DFT results

With GGA-PBEsol, we obtain for PtCuAl2 [Cmme] a ΔH_f of -0.6 eV per atom.